Computed values

r2SCAN+rVV10 predicts that HCOOH adsorbed at the fluorinated (-111) face of monoclinic HfO2, 18.3 F per square nanometre (coverage 0.76 per nm², intact) (remark: the surface is metastable, as it has a lower form; a bond of the surface opens) has a shortest bond length between an O atom of the adsorbate and an Hf atom of the surface of 2.20 Å, a shortest donor-H-to-acceptor distance in O-H···F hydrogen bonds from the adsorbate of 1.57 Å, a largest change in carbon-oxygen bond length on adsorption of -0.057 Å, a largest change in oxygen-hydrogen bond length on adsorption of 0.031 Å and a largest change in carbon-hydrogen bond length on adsorption of -0.006 Å.